| formula | symmetry | method | low-frequency dielectric constant |
|---|---|---|---|
| YAlN2 | P3m1 | DFT (PBEsol) | 12.4 |